Compound; Symmetry; Case; Theory; Remark; Result; experiment
2H-NbSe2; -; -; rev-vdW-DF2; doubtful: a label or description may not fit the structure that was computed; "D(E) averaged from about 0.2 eV below to about 0.2 eV above E_F 0.970 states/eV per atom; shear modulus (VRH average) 20.91 GPa; VRH-averaged elastic modulus E 54.44 GPa; second-order elastic constant C11 141.3 GPa; second-order elastic constant C12 48.59 GPa; second-order elastic constant C13 11.61 GPa"; C11 = 106 GPa, C12 = 14 GPa, C13 = 31 GPa
FeNiSe; P-3m1; -; SOGGA; -; "D(E) averaged from about 0.2 eV below to about 0.2 eV above E_F 0.723 states/eV per atom; spin polarisation of the electronic states near the Fermi level -8.99 %; largest atomic spin magnetic moment 2.490 Bohr magnetons; spin-orbit-induced magnetic anisotropy energy (positive for an easy axis) 0.016 meV atom⁻¹; K_u 0.161 MJ/m³; local orbital moment on the most magnetic species 0.049 Bohr magnetons"; -
Al3Co4Ni; Immm, No. 71; at the lattice parameters of Co4Pt3Ni; DFT (r2SCAN); -; "D(E) averaged from about 0.2 eV below to about 0.2 eV above E_F 0.420 states/eV per atom; spin polarisation of the electronic states near the Fermi level -24.45 %; largest atomic spin magnetic moment 1.673 Bohr magnetons"; -
Ir3Pb4; R-3m, No. 166; at the lattice parameters of Ir3Sn4; DFT (r2SCAN); -; D(E) averaged from about 0.2 eV below to about 0.2 eV above E_F 0.399 states/eV per atom; -